Computed values

According to r2SCAN meta-GGA, a Ga atom (bonded to 4 O; 3.30 Å from the defect) at an O vacancy holding two H (charge +2; as one H on metal and a hydroxyl; the missing O was bonded to 1 In, 1 Ga and 1 Zn; nearest metals Zn at 1.9 Å, Ga at 2.0 Å, In at 2.5 Å, Ga at 2.7 Å and Ga at 3.1 Å) in am-InGaZnO4 (remark: not checked against measurements; a learned potential made the glass; without the cell's charged background, about 0.2 eV higher per unit of positive charge; with the core hole its sign may differ) has a ΔEB(Ga 1s, initial state) with respect to the pristine-film Ga average of -0.07 eV and an initial-state chemical shift of the Ga 1s XPS binding energy from the same atom's defect-free value of 0.04 eV.